First-principles data

r2SCAN molecular dynamics predicts that one impact of a neutral 50 eV Ar atom on clean Mo(110) surface (polar angle of incidence 55°, impact parameters of 1.26 Å and 1.00 Å with respect to two first-layer Mo atoms, surface temperature 0 K, depth counted downward from the top host atom) (remark: one trajectory, not a mean) has a depth of the projectile at t = 0.8 fs of -4.03 Å, a depth of the projectile at t = 5 fs of -3.66 Å, a depth of the projectile at t = 9.2 fs of -3.29 Å, a depth of the projectile at t = 13.4 fs of -2.91 Å, a depth of the projectile at t = 17.6 fs of -2.54 Å and a depth of the projectile at t = 21.8 fs of -2.17 Å.
r2SCAN molecular dynamics predicts that one impact of a neutral 15 eV Ar atom on (100) face of Si0.5Ge0.5 with a dimer reconstruction of 2×1 periodicity and one chemisorbed chlorine per dimer atom (impinging along the normal, 0.1 Å off the middle of the widest gap between top atoms, lateral distances 1.85 Å to Ge sitting 1.2 Å below the top and 0.23 Å to Ge sitting 2.5 Å below the top, 0 K slab, depths referenced to the host's top atom (positive below, negative above)) (remark: one trajectory, not a mean) has a depth of the projectile at t = 48.1 fs of -0.68 Å, a depth of the projectile at t = 56.2 fs of -0.04 Å, a depth of the projectile at t = 71.6 fs of 0.80 Å, a depth of the projectile at t = 101.1 fs of 0.50 Å, a depth of the projectile at t = 155.1 fs of -1.48 Å and a depth of the projectile at t = 191.1 fs of -2.82 Å.
r2SCAN molecular dynamics predicts that one impact of a neutral 15 eV Ar atom on amorphous SiO2 with 4.1 Si-CH3 per nm² (incident along the normal, on a line that passes 0.98 Å from H 1.2 Å above the top and 1.54 Å from H 1.4 Å above the top, slab at 0 K, depths below the host's highest atom, negative above it) (remark: one trajectory, not a mean; a learned potential made the glass) has a depth of the projectile at t = 1.3 fs of -4.01 Å, a depth of the projectile at t = 8.8 fs of -3.38 Å, a depth of the projectile at t = 16.3 fs of -2.75 Å, a depth of the projectile at t = 25.3 fs of -2.07 Å, a depth of the projectile at t = 31.3 fs of -1.69 Å and a depth of the projectile at t = 35.8 fs of -1.43 Å.
r2SCAN molecular dynamics gives one impact of a neutral 25 eV Ar atom on (0001) surface of β-Si3N4 bearing 6.0 F and 6.0 NH per nm² (normal incidence, aimed 0.1 Å from the highest Si atom, on a line passing 0.93 Å from an F 1.1 Å above the top and 0.10 Å from an Si 0.1 Å below the top, slab at 0 K, depths below the host's highest atom, negative above it) (remark: one trajectory, not a mean) a depth of the projectile at t = 1.2 fs of -4.24 Å, a depth of the projectile at t = 7.1 fs of -3.59 Å, a depth of the projectile at t = 13.1 fs of -2.95 Å, a depth of the projectile at t = 19.5 fs of -2.31 Å, a depth of the projectile at t = 21 fs of -2.18 Å and a depth of the projectile at t = 28.2 fs of -1.69 Å.
r2SCAN molecular dynamics predicts that one impact of a neutral 25 eV N atom on bare Si(100), with buckled dimers (p(2×2)) (incident along the normal, on a line that passes 1.79 Å from Si at the top and 0.84 Å from Si 1.4 Å below the top, slab at 0 K, depths below the host's highest atom, negative above it) (remark: one trajectory, not a mean) has a depth of the projectile at t = 20.1 fs of 0.71 Å, a depth of the projectile at t = 20.7 fs of 0.79 Å, a depth of the projectile at t = 37.9 fs of 2.26 Å, a depth of the projectile at t = 80 fs of 3.34 Å, a depth of the projectile at t = 183.1 fs of 2.64 Å and a depth of the projectile at t = 318.1 fs of 2.65 Å.
r2SCAN molecular dynamics gives one impact of a neutral 25 eV Kr atom on single-layer MoS2 (target at 0 K, bombarded at normal incidence, line of incidence 1.44 and 1.89 Å from two S atoms in the top surface plane, depth zero at the highest host atom, negative on the vacuum side) (remark: one trajectory, not a mean) a depth of the projectile at t = 1.3 fs of -3.55 Å, a depth of the projectile at t = 9.8 fs of -2.90 Å, a depth of the projectile at t = 18.5 fs of -2.25 Å, a depth of the projectile at t = 27.4 fs of -1.61 Å, a depth of the projectile at t = 37.6 fs of -0.97 Å and a depth of the projectile at t = 54.3 fs of -0.28 Å.
r2SCAN molecular dynamics predicts that one impact of a neutral 25 eV Kr atom on clean Cu(111) surface (normally incident on a substrate at 0 K, aimed 0.1 Å off the outermost copper atom, along a line 0.10 Å from top-layer copper and 1.36 Å from copper 2.1 Å beneath the top, depths from the outermost substrate atom, negative on the vacuum side) (remark: one trajectory, not a mean) has a depth of the projectile at t = 1.3 fs of -4.10 Å, a depth of the projectile at t = 9.8 fs of -3.45 Å, a depth of the projectile at t = 18.4 fs of -2.80 Å, a depth of the projectile at t = 27.1 fs of -2.15 Å, a depth of the projectile at t = 36.4 fs of -1.52 Å and a depth of the projectile at t = 38.7 fs of -1.40 Å.
r2SCAN molecular dynamics predicts that one impact of a neutral 50 eV Kr atom on adsorbate-free monoclinic HfO2(-111) (incident normal to the surface, aimed at a point 0.1 Å from the highest Hf atom, on a line 1.69 Å from O at the top and 0.10 Å from Hf 0.9 Å under the top, slab at 0 K, depths below the host's highest atom, with negative values above it) (remark: one trajectory, not a mean) has a depth of the projectile at t = 1.2 fs of -3.62 Å, a depth of the projectile at t = 7.3 fs of -2.97 Å, a depth of the projectile at t = 13.3 fs of -2.32 Å, a depth of the projectile at t = 19.4 fs of -1.67 Å, a depth of the projectile at t = 25.7 fs of -1.03 Å and a depth of the projectile at t = 33.2 fs of -0.50 Å.